Crystal, Space group, System, Theory, Remark, Result
"hydroxylated wurtzite ZnO(0001), with 5.6 bridging OH per nm²", -, "recoil ejection of Zn from the surface, kick along the outward normal to the Zn atom, which has 4 Zn-O bonds to the surface and lies 2.37 Å below the highest atom, 1.08 nm² cell at 0 K, one trajectory after a recoil of 12.24 eV, the departing fragment being the kicked atoms with any ligands that hung on them, less any that have broken away", r2SCAN molecular dynamics, -, surface-ward force on the departing fragment at 8.8 fs 4.11 eV/Å; surface-ward force on the departing fragment at 17.8 fs 5.61 eV/Å; surface-ward force on the departing fragment at 28.23 fs 3.94 eV/Å; surface-ward force on the departing fragment at 41.73 fs 2.64 eV/Å; surface-ward force on the departing fragment at 56.73 fs 1.78 eV/Å; surface-ward force on the departing fragment at 73.23 fs 1.21 eV/Å
polar orthorhombic (Pca21) ZrO2, -, "clamped to the polar phase's (011) plane at -1% biaxial strain, in its own lowest orientation", r2SCAN+rVV10, not checked against measurements, ΔE vs. polar Pca21 film 0.0 meV per formula unit
SiO2/Si(110) interface, -, Si atom (bonded to 1 O at 1.64 Å and 3 Si at 2.34 to 2.38 Å; 3.2 Å from the defect's centre; 1.0 Å into the Si from the interface) at interstitial H (charge +1; 1.7 Å into the Si from the interface) in a stack, r2SCAN ΔSCF on HSE06 geometries, atoms' shifts narrowly missed their lab check; one small model of the interface; the frozen core made Si's shifts 12% too large in test molecules, Si 2p CLS vs. the average BE inside defect-free Si 1.46 eV
quartz-type GeO2, -, "Y_Ge-N_O pair, charge +1, spin 1/2, about C1 symmetry, nucleus: O with 2 Ge at 1.79 to 1.81 Å and 1 Y at 2.81 Å, 2.85 Å from the atom with the most spin", HSE06, "a lower, rearranged state exists", ¹⁷O principal hyperfine coupling constant (smallest in magnitude) 2.43 MHz; intermediate-magnitude principal value of the ¹⁷O hyperfine tensor 3.95 MHz; ¹⁷O HFC principal value Aii (greatest in magnitude) 4.35 MHz; core spin-polarisation contribution to A_iso(¹⁷O) 0.28 MHz
"H3PO4-assisted aqueous-phase reaction GeH2(OH)-GeH3 + H2O (Ge–Ge cleavage, Ge cluster model)", -, "3 more waters included explicitly, 1 mol dm⁻³ etchant, proceeds directly with no adduct", PBE0-D3(BJ)/SMD//B3LYP-D4, this method missed its lab check, "G(reactant complex) − G(separated reactants) at 25 °C 8.7 kJ mol⁻¹; free energy of the first transition state (Ge–O bond formation, Ge–Ge bond breaking and hydrogen transfer) with respect to the isolated reactants at 25 °C 149.1 kJ mol⁻¹; G(intermediate) − G(separated reactants) at 25 °C (bond broken, new group on the center) 128.2 kJ mol⁻¹; ΔG of TS2 vs. separated reactants (H transfer, 25 °C) 129.6 kJ mol⁻¹; relative free energy of the product complex (PC) at 25 °C, with the sum of the isolated reactants set to zero 19.6 kJ mol⁻¹"
"AlN(10-10), with one NH2 on each top Al and one H on each top N", -, "Si atom (bonded to 2 H and 2 Cl, and to 2 N of the surface) of intact adsorbed SiH2Cl2, coverage 1.08 per nm²", PBEsol ΔSCF on r2SCAN+rVV10 geometries, "not checked against measurements; partly dissociated, with a bond stretched by over 18%", Si 2p3/2 BE shift relative to gas-phase SiH2Cl2 (Si bonded to 2 H and 2 Cl) -3.72 eV
"SiH2Cl2 adsorbed on bare Si(111), with adatoms and rest atoms (2×2)", -, "coverage 0.65 per nm², intact", r2SCAN+rVV10, "this method missed its lab check; at best metastable, as a reacted form is lower in r2SCAN+rVV10", binding energy to the surface (negative if bound) -0.40 eV
Pd2Si, #189, "vacancy-mediated migration of Ru, Pd sublattice, paired with V_Pd, rich limits at the elemental references or the onset of spontaneous vacancy formation, other compounds not considered", RPBE on r2SCAN geometries, the same calculation in r2SCAN missed its lab check; diffusion in real samples may be far faster, "activation energy of diffusion with equilibrium vacancies, Pd-rich 2.69 eV; activation energy of diffusion with equilibrium vacancies, Si-rich 1.70 eV"
an extra B atom in amorphous WSi2, -, "relaxed from the largest voids, mean over sites", r²SCAN, not checked against measurements; a learned potential made the glass, insertion energy relative to bulk B 0.50 eV
amorphous In-Zn oxide (In:Zn = 1:1), -, "O atom (neighbours In at 2.05 Å (which has 5 O), In at 2.09 Å (5 O), In at 2.21 Å (6 O)), defect-free, quenched sample 7, 1 eV broadening, energy scale calibrated to ZnO's measured peak", r2SCAN with a full core hole, such values missed their lab check; a learned potential made the glass, leading-edge position of the O K-edge XAS at σ_abs = 0.25 Mb 530.97 eV; spectral centroid Ec of the oxygen K-edge absorption in the range 528 to 548 eV 538.25 eV; O K-edge XAS peak position (1st of 4 peaks) 533.5 eV; O K-edge XAS peak position (peak 2 of 4) 536.7 eV; photon energy at the 3rd of 4 O K-edge absorption maxima 538.9 eV; position of the 4th of 4 absorption peaks at the O K edge 545.3 eV
a-InGaZnO4 (cooling rate 270 K/ps), -, "In atom (with a share of the trapped electrons; neighbours O at 2.15, 2.22 and 2.33 Å; nearest metal Zn at 3.01 Å; 2.03 Å from the defect) at an O vacancy with one H 4.0 Å away (charge -1; as H on metal; the missing O was bonded to 2 In and 1 Ga; the metals nearest to the vacant site are Zn at 1.7 Å, In at 2.0 Å, In at 2.5 Å, Zn at 3.0 Å and Ga at 3.5 Å)", LAK ΔSCF on r2SCAN geometries, "not checked against measurements; a learned potential made the glass; it may ionize in a larger cell; metals trap two of the electrons, and in HSE06 such forms are almost never as stable as charge +1; without the cell's charged background, about 0.2 eV higher per unit of positive charge", "EB(In 3d) − ⟨EB(In 3d, defect-free film)⟩ -1.00 eV"
amorphous In-Ga oxide (In:Ga = 1:2), -, "H atom (neighbours In at 1.84 Å (which has 4 O), In at 2.05 Å (5 O), Ga at 2.19 Å (3 O); nearest O at 2.64 and 2.72 Å) at an O vacancy holding one H (charge 0; as H on metal; the missing O was bonded to 2 In and 2 Ga; nearest metals Ga at 1.8 Å, In at 2.0 Å, In at 2.3 Å, Ga at 2.5 Å and Ga at 3.7 Å)", HSE06 on r2SCAN geometries, a learned potential made the glass; it may ionize in a larger cell; this form is never the stable one in HSE06, s-projected atomic spin population (PAW sphere) 0.016 electrons
4H-SiC, P63mc, "Cl on C's site next to interstitial F, on the quasi-cubic site of C, net spin 0 μB at charge +2 and 1 μB at charge +1", HISS, "such barriers missed their lab check, and real ones can be far lower", "hole capture barrier Eb (classical, CCD, initial charge state q = +1) 1.75 eV; hole capture barrier from Marcus theory (initial charge state +1) 1.68 eV"
TiAl3, #139, "Br diffusing interstitially, Br on the Al site with that Al atom displaced, fastest direction, in the (001) plane, 1 bar each of HBr and H2, dilute limit, no compound formation", r2SCAN+rVV10 + harmonic transition-state theory on rescaled r2SCAN geometries and vibrations, "not checked against measurements; one saddle of the network is mostly a move of host atoms, with an assumed prefactor", log₁₀ of the permeability Φ (atoms m⁻¹ s⁻¹) at 100 °C -67.1; log₁₀ of the permeability Φ (atoms m⁻¹ s⁻¹) at 400 °C -29.8; log₁₀ of the permeability Φ (atoms m⁻¹ s⁻¹) at 800 °C -12.3
Ga on Si's site near the interface of SiO2 on the polar faces of GaN, -, "2.0 Å into the amorphous SiO2 from interface 2, the N face, (000-1), of GaN against SiO2, at a site bonded to 1 N + 3 O", HSE06, one site in one model; this method missed its lab check, "isotropic hyperfine coupling constant A_iso of the 14N nucleus with the most spin density, charge state 0 34.9 MHz"
an adatom of Ni on free-standing monolayer WS2 (2H) under 2% biaxial compression, -, -, r2SCAN+rVV10, not checked against measurements, E^f[D^0] with fcc Ni as the Ni reservoir 1.93 eV
zinc-blende GeSi, F-43m, "vacancy on Ge's site, ordered model, charge +2", r2SCAN + T-matrix, "not checked against measurements; the real, disordered material conducts heat much less well; a lower structure may have been missed; this charge state may not be the stable one; rough, as an atom is too loosely held to be harmonic; sensitive to a small gap between the defect's levels", "frequency of the lowest phonon-scattering resonance, sharp or broad, determined from scattering phase shifts 2.0 THz"
the reaction Rh(CH2CHCHCH2)(Cp)* → Rh(cyclo[CCHCHCHCH])(CH2CHCHCH2)* + H* on Rh(111) precovered with 7.6 CO per nm², -, 1.57 nm² cell, harmonic transition-state theory on RPBE//rev-vdW-DF2, "an adsorbate's ring lies on the surface, and has nearly left its metal; the barrier may be too low, as DFT didn't follow the whole path; may be too fast, as any rise to the separated fragments isn't counted; the reactant is unbound in this method, so this means little", log10 of the forward rate coefficient in s⁻¹ at 200 °C 5.8; log10 of the forward rate coefficient in s⁻¹ at 300 °C 7.1; log10 of the forward rate coefficient in s⁻¹ at 400 °C 8.0
amorphous ternary oxide containing indium and gallium in a mole ratio of 1 to 1, -, "O atom (bonded to 2 In and 1 Ga; 2.57 Å from the defect) at interstitial H (charge -1; as a hydroxyl; nearest metals Ga at 2.5 Å, In at 2.5 Å, In at 2.7 Å, In at 2.7 Å and In at 2.8 Å)", r²SCAN, "not checked against measurements; a learned potential made the glass; it may ionize in a larger cell; metals trap two of the electrons, and in HSE06 such forms are almost never as stable as charge +1; includes a lasting rearrangement of the glass; without the cell's charged background, about 0.2 eV higher per unit of positive charge; with the core hole its sign may differ", "initial-state O 1s core-level binding energy shift relative to the O average in the defect-free film -0.32 eV; initial-state contribution to the O 1s binding energy shift, referenced to the same atom with no defect present 0.24 eV"
"hydroxylated α-cristobalite SiO2(101) (single silanols, 4.9 OH/nm²)", -, "gain peak (mostly the O-H stretch of hydrogen-bonded OH bonded to Si) in the infrared difference spectrum (after less before, reacting groups only, field normal to the surface, 20 cm-1 line width) of the step O-MoCl4* + N2H4 → O-MoCl3(NHNH2)* + HCl (earlier: MoCl5 binds at O-H and loses Cl as HCl), cell covering 1.6 square nanometres", r2SCAN+rVV10, not checked against measurements; the product may have lower forms, "increase in IIR per cell, reported as one line of the same peak amplitude 270 km/mol"
Fe on In's site near the interface of amorphous HfO2 on amorphous In2O3, -, 3.0 Å into the amorphous In2O3 from interface 1, TASK, one site in one model; the glass itself may hold the carrier; includes a wider rearrangement of the stack; involves a charge at which the stack's own anions bond to each other, "ε(+3/+2) − E_VBM, a-In2O3 0.81 eV; ε(+3/+1) − E_VBM, a-In2O3 0.92 eV; ε(+2/0) − E_VBM, a-In2O3 0.96 eV"
W(110) (clean surface), -, "N atom (bonded to H and 2 C, and to W of the surface) of intact adsorbed HNMe2, at a coverage of 0.88/nm²", RPBE ΔSCF on r2SCAN+rVV10 geometries, not checked against measurements, "core-level N 1s binding-energy shift (relative to N bonded to H and 2 C in gaseous HNMe2, after adding the adsorbate-free surface's work function) -0.03 eV"
"Ge(111), with one H on each top Ge atom", -, "etch step (*Ge)3Ge(NH2) + HCl(g) → (*Ge)2GeCl(NH2) + *GeH (HCl breaking the Ge-Ge back bond), 1.25 nm² cell", HSE06-D3(BJ)//r2SCAN+rVV10, r2SCAN+rVV10 missed its lab check on barriers; a higher saddle may lie on the way, "barrier height measured from the adsorbed state 2.12 eV; ETS relative to the separated reactants 1.39 eV; transition-state energy relative to the final state, ETS − EFS 1.06 eV"
"phosphorus-doped γ-InSe, R3m, with P substituting for 3.12% of the Se atoms (5.3×10²⁰ /cm³)", -, "3D bulk layered phase, charge-neutral ordered dopants, site bonded to 3 In, lower half of its layer along z, undoped r2SCAN+rVV10 cell, 3m dopant site, no spin-orbit", r2SCAN on r2SCAN+rVV10 geometries, "not checked against measurements; another form is close in energy, and other methods may prefer it", "Fermi-surface band velocity as a fraction of the undoped band's, corrected for folding by the dopant superlattice 0.99; unfolded spectral weight at the Fermi level 73 %; contribution of phosphorus orbitals to the band on the Fermi surface (FS) 14 %; projected weight of the undoped band on the atom to be replaced, at the Fermi surface 2.2 %"
amorphous In-Zn oxide (In:Zn = 1:2), -, "Zn atom (bonded to 4 O; 3.46 Å from the defect) at interstitial H (charge +1; as a hydroxyl; nearest metals Zn at 2.5 Å, In at 2.6 Å, Zn at 2.6 Å, Zn at 2.6 Å and In at 3.0 Å)", r²SCAN, "not checked against measurements; a learned potential made the glass; includes a lasting rearrangement of the glass; without the cell's charged background, about 0.2 eV higher per unit of positive charge; with the core hole its sign may differ", "initial-state Zn 1s core-level binding energy shift relative to the Zn average in the defect-free film 0.15 eV; initial-state contribution to the Zn 1s binding energy shift, referenced to the same atom with no defect present -0.18 eV"
"initially bare amorphous HfO2, then modified (O replaced by 2 Cl: 0.8 per nm²)", -, "recoil ejection of HfCl from the surface, kick along the outward normal to the group HfCl as a whole with ligands that it shared with its neighbours, which has 5 Hf-O and 1 Cl-Hf bonds to the surface and whose Hf lies 1.50 Å below the highest atom, 1.19 nm² cell at 0 K", r²SCAN, not checked against measurements; a learned potential made the glass, frozen-geometry removal energy E_rem of neutral HfCl 20.54 eV
amorphous GeS2, -, "reaction Ge-S + H2S → Ge-SH + H-S of one molecule with one Ge-S bond, at one 2.22 Å bond picked as typical, with the attacked Ge bonded to 4 S, and the leaving S to 2 Ge at an angle of 106° to the bond", r2SCAN+rVV10, this method missed its lab check on reaction energies; a learned potential made the glass, "net reaction energy E_rxn (reference: molecule in vacuum and empty glass matrix, negative values favorable) 0.16 eV"
[Pt(SO4)(OH)2(H2O)3](aq), -, "octahedral, singlet, ligand bound by 1 sulfuryl O; ligand, in any protonation state: sulfate", B3LYP-D4/C-PCM with no outer waters, -, bond length from Pt to the sulfuryl O of the ligand 2.004 Å; min. bond length (Pt-OH) 1.957 Å; longest Pt–OH bond length 1.962 Å; min. Pt–water bond length 2.056 Å; Pt–H2O bond length (max) 2.099 Å
W at the Σ17 symmetric tilt GB in fcc Cu with boundary plane (410) and tilt axis [001], -, "replacing Cu, 3.79 solute atoms per nm²", LAK + Landauer transport, the same calculation in r2SCAN missed its lab check on pure metals' clean boundaries; may not be converged, RA_doped − RA_clean 0.65 fΩ m²; specific resistance 0.783 fΩ m²; R̄ 47.0 %; Landauer G/A 0.6000 ×10¹⁵ S/m²
a single Sn adatom on bare GaN(10-10), -, -, transition-state theory on rev-vdW-DF2 with r2SCAN+rVV10's prefactor, the same calculation in r2SCAN+rVV10 missed its lab check on barriers; assumes that the spin changes freely along the path, site-to-site jump frequency per path along the easiest direction at 25 °C 870000 s⁻¹; site-to-site jump frequency per path along the easiest direction at 100 °C 1.7e+07 s⁻¹; site-to-site jump frequency per path along the easiest direction at 250 °C 5e+08 s⁻¹; site-to-site jump frequency per path along the easiest direction at 400 °C 3.3e+09 s⁻¹
dissociation of adsorbed CHNH into adsorbed HCN and H on Pt(111), -, -, rev-vdW-DF2, this method missed its lab check, "intrinsic activation energy of the surface step, from the adsorbed reactant 1.31 eV"
W substituting for Al at the Σ7 (321)[-111] symmetric tilt grain boundary in CsCl-type NiAl, -, "substituting on the most open Al site, one solute atom per 0.92 nm²", r²SCAN, not checked against measurements, "bulk-to-segregation-site energy difference for the solute, substitutional in bulk NiAl as reference (negative = exothermic segregation) -0.44 eV"